Crystal	Case	Theory	Remark	ΔW_sep per antisite (Rice–Wang), antisite on the SiC fracture surface, negative if embrittling [eV]
Ru-for-Al substitution at the CSL interface of RuAl(110) and 3C-SiC(111) (Si-terminated)	13:20 surface-cell coincidence at 16.1° rotation, SiC strained by 0.8% and -1.3%, one antisite atom per 1.64 nm²	RPBE	the same calculation in r2SCAN missed its lab check; an idealized interface, with no sites tried inside the SiC; includes a transfer of charge that parted faces wouldn't have	1.89